## AgZn$_2$InS$_4$ (I$\bar{4}$2m, No. 121)
SevenNet-0 (machine-learned potential) results
bulk modulus: 60 GPa